Simulation summary

DFT-r2SCAN gives Al₃BC (P6₃cm) a formation energy per atom of -0.20 eV atom⁻¹.
DFT-r2SCAN predicts that Y₇CdGa₁₆ (Amm2) has a volume per atom of 20.9 Å^3/atom.
r2SCAN+rVV10 gives C₂H₆ON₂ (P2₁/c) a shear modulus of 9 GPa and a Young's modulus E of 23 GPa.
DFT-r2SCAN gives Ca₇Zn₈Os(CO₃)₁₆ (R3̄) a calculated electronic band gap of 1.83 eV.
DFT-r2SCAN gives Zn₂SiO₄-III (Pnma) a shear modulus of 38 GPa and a Young's modulus E of 99 GPa.
derived from HSE06, and from the study of self-trapping (r2SCAN, with the carrier's self-interaction removed), with any spin-orbit correction predicts that YMg₅Zn₁₄O(OH)₂₀F₁₉ (P1) has a calculated E_g (incl. any SOC shift) − STH level depth of 2.23 eV.
r2SCAN+rVV10 gives LaRu₂B₂(111) (Fddd) a WF of 2.99 eV.
DFT-HSE06 predicts that KGaTe₂ (C2/c) has a calculated electronic band gap of 2.12 eV.